Simulation summary

## CoGeTe in Pbca
r2SCAN+rVV10 results
formation energy: -0.15 eV per atom

## LaBe2N2 in I4/mcm, no. 140
r²SCAN results
density: 5.17 g/cm³
cohesive energy: 5.45 eV/atom
states at Fermi level: 0.22 per eV per atom